First-principles data

| formula | space group | method | volume [Å3/atom] |
|---|---|---|---|
| orthorhombic ordered SnW0.5Mo0.5S4 | Pmm2 | rVV10 | 22 |